## ScTiNi (P6̄2m, #189), vanadium substituting for titanium, 1 in 9
r2SCAN+rVV10 results
remark: doubtful: it includes the strain energy of another functional's geometry
ΔE_sub: 0.42 eV